First-principles data

Formula; Space group; Method; Density [g/cm³]; Mean distance to the nearest neighbour [Å]; Lattice constant a [Å]; Lattice constant c [Å]; Mean distance from the Li site to its 12 nearest neighbours [Å]
PtLi2In; P4/mmm; PBEsol; 8.636; 2.760; 3.903; 4.087; 2.804